GeO$_6$WZn (P312, trigonal) | NEVPT2 | Ni²⁺ ³A_2 → ³T_2 transition energy: 0.76 eV | position of the ³A_2(³F) → ³T_1(³F) band of Ni²⁺: 1.30 eV | E(³T_1(P)) of Ni²⁺: 3.01 eV
Ga$_2$Mg$_3$O$_{18}$Te$_4$ (R32, rhombohedral) | NEVPT2 | Ni²⁺ ³A_2 → ³T_2 transition energy: 0.70 eV | position of the ³A_2(³F) → ³T_1(³F) band of Ni²⁺: 1.26 eV | E(³T_1(P)) of Ni²⁺: 3.00 eV
Mg$_2$O$_{12}$Te$_3$Zn (Pbcn, orthorhombic) | NEVPT2 | Ni²⁺ ³A_2 → ³T_2 transition energy: 0.84 eV | position of the ³A_2(³F) → ³T_1(³F) band of Ni²⁺: 1.48 eV | E(³T_1(P)) of Ni²⁺: 3.15 eV
magnesium ditantalate (P312, trigonal) | NEVPT2 | Ni²⁺ ³A_2 → ³T_2 transition energy: 0.76 eV | position of the ³A_2(³F) → ³T_1(³F) band of Ni²⁺: 1.30 eV | E(³T_1(P)) of Ni²⁺: 3.01 eV
Ba$_2$O$_5$Sc$_2$ (Ima2, orthorhombic), ion: Ni2+, site: Sc | NEVPT2 | Ni²⁺ ³A_2 → ³T_2 transition energy: 0.79 eV | position of the ³A_2(³F) → ³T_1(³F) band of Ni²⁺: 1.42 eV | E(³T_1(P)) of Ni²⁺: 3.12 eV
Zn2PdO4 (P4122) | NEVPT2 | Ni²⁺ ³A_2 → ³T_2 transition energy: 1.23 eV | position of the ³A_2(³F) → ³T_1(³F) band of Ni²⁺: 2.07 eV | E(³T_1(P)) of Ni²⁺: 3.62 eV
β-anhydrous magnesium sulfate, ion: Ni2+, site: Mg | NEVPT2 | Ni²⁺ ³A_2 → ³T_2 transition energy: 0.75 eV | position of the ³A_2(³F) → ³T_1(³F) band of Ni²⁺: 1.38 eV | E(³T_1(P)) of Ni²⁺: 3.07 eV
O$_{30}$PdZn$_{28}$ (Cm, monoclinic) | NEVPT2 | Ni²⁺ ³A_2 → ³T_2 transition energy: 0.87 eV | position of the ³A_2(³F) → ³T_1(³F) band of Ni²⁺: 1.55 eV | E(³T_1(P)) of Ni²⁺: 3.18 eV
MgSiO3 (P-1), ion: Ni2+, site: Mg | NEVPT2 | Ni²⁺ ³A_2 → ³T_2 transition energy: 0.97 eV | position of the ³A_2(³F) → ³T_1(³F) band of Ni²⁺: 1.64 eV | E(³T_1(P)) of Ni²⁺: 3.27 eV
Mg$_4$O$_{18}$Si$_7$ (Cccm, orthorhombic) | NEVPT2 | Ni²⁺ ³A_2 → ³T_2 transition energy: 0.93 eV | position of the ³A_2(³F) → ³T_1(³F) band of Ni²⁺: 1.61 eV | E(³T_1(P)) of Ni²⁺: 3.23 eV
Ge$_8$O$_{30}$Ta$_2$Zn$_9$ (R3, rhombohedral) | NEVPT2 | Ni²⁺ ³A_2 → ³T_2 transition energy: 1.33 eV | position of the ³A_2(³F) → ³T_1(³F) band of Ni²⁺: 2.21 eV | E(³T_1(P)) of Ni²⁺: 3.74 eV